First-principles data

| Crystal | Space group | Case | Functional | Remark | Result |
|---|---|---|---|---|---|
| Mg2YBiO6 | R3, no. 146 | neutral yttrium-site vacancy, 40-site supercell | PBEsol+SOC | - | net μ_spin per cell 3 μB; largest atomic spin magnetic moment 0.546 μB; largest orbital moment magnitude on any atom 0.006 μB |
| Mg2AgInS4 | I-42m, no. 121 | antimony incorporated on the magnesium sublattice, 1 of 10 replaced | r²SCANh | doubtful | net μ_spin per cell 1 μB |
| KNaPb2Br6 | R3, no. 146 | neutral lead-site vacancy (site 2 of 2), 30-site supercell | PBEsol | doubtful | net μ_spin per cell 0.186 μB; largest atomic spin magnetic moment 0.035 μB |
| wurtzite indium nitride | - | manganese incorporated on the indium sublattice, 12.5% Mn doping | HSEsol | - | net μ_spin per cell 4 μB |
| pyrochlore lutetium stannate | - | titanium incorporated on the lutetium sublattice, 1 of 8 replaced | rMS-RPBEl | - | net μ_spin per cell 1 μB; largest atomic spin magnetic moment 0.915 μB |
| Sr3Al2Hf3O12 | R3, no. 146 | neutral hafnium on the aluminum site (site 2 of 2), 40-site supercell | r²SCAN+D3(BJ)-ATM | - | net μ_spin per cell 0.908 μB; largest atomic spin magnetic moment 0.103 μB |
| AgCuHgSiSe4 | I-4, no. 82 | indium incorporated on the mercury sublattice, 1 of 4 replaced | vdW-DF2 | doubtful | net μ_spin per cell 0.017 μB; largest atomic spin magnetic moment 0.003 μB |
| Rb2ZnAsH | P21/m, no. 11 | aluminum incorporated on the zinc sublattice, 1 of 6 replaced | LDA | - | net μ_spin per cell 1 μB; largest atomic spin magnetic moment 0.356 μB |
| InMn2GaO6 | R3, no. 146 | germanium incorporated on the gallium sublattice, 1 of 4 replaced | r2SCAN | - | net μ_spin per cell 33 μB; largest atomic spin magnetic moment 4.146 μB |
| HfZrS2Se2 | P2/m, no. 10 | bismuth incorporated on the selenium sublattice (next to 3 Zr), 1 of 8 replaced | r²SCAN0 | doubtful | net μ_spin per cell 0.500 μB; largest atomic spin magnetic moment 0.218 μB |
| Li2InAlSe4 | I-42m | Pb substituting for In, 1 in 4 | r2SCAN | doubtful | net μ_spin per cell 0.111 μB; largest atomic spin magnetic moment 0.015 μB |
| ScAgV2O7 | C2, no. 5 | molybdenum incorporated on the vanadium sublattice, 1 of 6 replaced | PBEsol | - | net μ_spin per cell 1 μB; largest atomic spin magnetic moment 0.274 μB |
| Ba2LaNbO6 | C2/m | Ir substituting for Nb, 1 in 4 | PBEsol | - | net μ_spin per cell 2 μB |
| Ga2AlBN4 | P-42m | neutral Ga vacancy, 32-atom cell | r2SCAN | - | net μ_spin per cell 3 μB; largest atomic spin magnetic moment 0.451 μB |
| NaSr2RuO6 | P21/c, no. 14 | neutral oxygen-site vacancy (site 2 of 3), 40-site supercell | r²SCAN+rVV10 | - | net μ_spin per cell 6 μB; largest atomic spin magnetic moment 0.953 μB |
| vanadium monoselenide (VSe) | Cmcm, no. 63 | tungsten incorporated on the vanadium sublattice, 1 of 16 replaced | TM | - | net μ_spin per cell 0.999 μB; largest atomic spin magnetic moment 2.336 μB |